Calculated properties

the reaction SiH3* → SiH2* + H* on Ir(111) | rev-vdW-DF2 (remark: not checked against measurements) | reaction energy (each species adsorbed separately): -1.07 eV
dissociation of adsorbed CCHCHCCHCHCH₂CO into adsorbed CCHCHCCHCHCHCO and H on Rh(211) | r2SCAN+rVV10//rev-vdW-DF2 (remark: not checked against measurements; the slab's lower magnetic state isn't used) | reaction energy (each species adsorbed separately): -0.20 eV
OH-covered Cu₂O(100) (5.6 bridging OH per nm²), a model for native Cu oxide, reaction Ru(tmm)(CO)3 → Ru(tmm)(CO)2* + CO (Ru(tmm)(CO)3 = tricarbonyl(trimethylenemethane)ruthenium) at a full inhibitor layer of 3-hexyne (bound by hexyne + H* → C6H11*; 2.8 per nm²), cell footprint 1.43 nm² | optB88-vdW//r2SCAN+rVV10 (remark: not checked against measurements; the separated products may be too high) | reaction energy (from the separated reactants to the separated products): 1.85 eV
SiI₃OC(CH₃)(CHC(CH₃)(O))* → SiI₂OC(CH₃)(CHC(CH₃)(O))* + I* on Si-terminated NiSi₂(111) | r2SCAN+rVV10//rev-vdW-DF2 (remark: not checked against measurements; a lower, chelated state may have been missed) | reaction energy (each species adsorbed separately): -1.24 eV
dissociation of adsorbed MoOBr₂ into adsorbed MoOBr and Br on Mo(110) | optB88-vdW//rev-vdW-DF2 (remark: this method puts whole depositions too far uphill) | reaction energy (each species adsorbed separately): -0.80 eV
Br atom transfer from adsorbed AlBr₃ to the Al-terminated Al₃Ti(110) surface, leaving AlBr₂* | optB88-vdW//rev-vdW-DF2 (remark: this method puts whole depositions too far uphill) | reaction energy (each species adsorbed separately): 0.08 eV
the reaction Ru(C2H5)Cp(CO)2* → Ru(cyclo[CCHCHCHCH])(C2H5)(CO)2* + H* on Ru(10-15) | r2SCAN+rVV10//rev-vdW-DF2 (remark: this method puts whole depositions too far uphill) | reaction energy (each species adsorbed separately): -1.78 eV
amorphous SiO₂ surface with an OH density of 4.1 nm⁻², reaction OH* + EtOH → OEt* + H2O (EtOH = ethanol), cell footprint 1.45 nm² | HSE06-D3(BJ)//r2SCAN+rVV10 (remark: not checked against measurements; one patch of a glass that a learned potential made; the slab has a lower form) | reaction energy (from the separated reactants to the separated products): -0.16 eV
clean W(110), reaction [C2H3O2]* + MoO2Cl2 → Cl* + [C2H3O2]MoO2Cl* at a full inhibitor layer of acetic acid (bound by AcOH → C2H3O2* + ½ H2; 7.4 per nm²), cell footprint 1.48 nm² | rev-vdW-DF2//r2SCAN+rVV10 (remark: not checked against measurements) | reaction energy (from the separated reactants to the adsorbed products): 0.76 eV
clean (100)-oriented TiN surface, reaction [C4H9S]* + Mo(PhEt)2 → [C4H9S]Mo(PhEt)* + PhEt (Mo(PhEt)2 = bis(ethylbenzene)molybdenum) at a full inhibitor layer of butanethiol (bound by BuSH → C4H9S* + ½ H2; 5.6 per nm²), less one molecule per cell,, cell footprint 1.78 nm² | r2SCAN+rVV10 (remark: not checked against measurements; a product has no bond to the surface, and might desorb; a structure isn't fully relaxed; the reference layer relaxed to a lower form) | reaction energy (from the separated reactants to the separated products): 1.46 eV
surface decomposition of SiFI₂* to SiI₂* + F* on the Si termination of tetragonal-phase MoSi₂(112) | r2SCAN+rVV10//rev-vdW-DF2 (remark: not checked against measurements; a pose with a barely broken bond is lower) | reaction energy (each species adsorbed separately): -0.30 eV
the reaction Mo(NH)(PF3)* → Mo(NH)* + PF3* on Mo/N-terminated β-Mo2N(001) | r2SCAN+rVV10//rev-vdW-DF2 (remark: this method puts whole depositions too far uphill; the program warned about an electronic state) | reaction energy (each species adsorbed separately): 0.73 eV
phosphosilicate glass with one P to eight Si (modelled as Si32P4O74), reaction P-O + NH3 → P-NH2 + H-O of one molecule with one P-O bond, mean over 3 typical bonds | r2SCAN+rVV10 (remark: this method missed its lab check on reaction energies; the glass is a bond-switching model) | reaction energy (from the free gas and the empty glass, negative if favourable): 0.23 eV
Al(N(CH₃)₂)3(ad) + IrCl(CO)₃(ad) → Al(N(CH₃)₂)3Cl(ad) + Ir(CO)₃(ad) on IrAl(110) (Al/Ir-terminated) | optB88-vdW//rev-vdW-DF2 (remark: this method puts whole depositions too far uphill) | reaction energy (each species adsorbed separately): -0.51 eV
bond scission in SiI₃CH₃* giving CH₃* and SiI₃* on C49-TiSi₂(021) terminated by Si atoms (lattice constants a < c < b) | RPBE//rev-vdW-DF2 (remark: not checked against measurements; the surface itself rearranges; an adsorbate has partly split) | reaction energy (each species adsorbed separately): -0.31 eV
fluorine-passivated α-Al₂O₃(0001) with 15.3 fluorine atoms per nm², ligand transfer F* + BCl3 → Cl* + BFCl2, which hands Cl to a top Al atom (originally bonded to 3 O and 3 F; already with 2 Cl in place of as many F), simulation cell with a 1.37 nm² cross-section parallel to the surface | ωB97M-V//r2SCAN+rVV10 (remark: not checked against measurements; a state may be metastable) | reaction energy (from the separated reactants to the separated products, in the surface's lowest form found): 0.72 eV